Q: What does BEEF-vdW give for a (100)-oriented AlCu2Zr5 surface [#139] (10.7 Å film)?
A: The WF is 3.85 eV.

Q: What does optB88-vdW give for a Sr-for-Ca substitution in Mg3Ca [#194] (1 in 12) (remark: doubtful: it includes the strain energy of another functional's geometry)?
A: The substitution energy E_sub is 0.18 eV.

Task: estimate the r2SCAN result for a (001)-oriented MnScGe surface [#129] (6.7 Å film).
Answer: magnetization M 1.28 Bohr magnetons per atom

Task: estimate the PBEsol result for a (11-20)-oriented NiCo2Fe2 surface [#160] (4.9 Å film).
Answer: WF 4.35 eV

Q: What does r²SCAN+rVV10 give for Ti2Co2Cu [P4/mbm]?
A: The DOS near E_F (about ±0.2 eV) is 0.751 states/eV per atom.

Q: What does r2SCAN give for a (001)-oriented RhInO3 surface [#62] (7.9 Å film)?
A: The E_vac − E_VBM is 5.21 eV.

Task: estimate the HISS result for a (11-20)-oriented VBaF6 surface [#166] (11.1 Å film).
Answer: largest local magnetic moment (spin contribution) 0.830 Bohr magnetons

Task: estimate the rev-vdW-DF2 result for the (001) surface of Mg8AuAl2 [Immm] (14.3 Å film) (remark: doubtful: it includes the strain energy of another functional's geometry).
Answer: specific surface energy 0.70 J/m2

Q: What does r2SCAN give for Au2TbSi2 [#139] (remark: doubtful: it includes the strain energy of another functional's geometry)?
A: The ΔH_f is -0.60 eV atom⁻¹.

Task: estimate the SevenNet-0 (machine-learned potential) result for a Hf-for-Ti substitution (8-fold site) in NiTi5Sb3 [#193] (1 in 20).
Answer: substitution energy E_sub 0.24 eV

Task: estimate the HSE06 result for Sn substituting for Ge in CoNiGe4 [Fmmm] (1 in 16).
Answer: substitution energy E_sub 0.36 eV

Q: What does BEEF-vdW give for a (110)-oriented CuIr2Sc3 surface [#123] (6.7 Å film)?
A: The calculated energy band gap is 0.00 eV.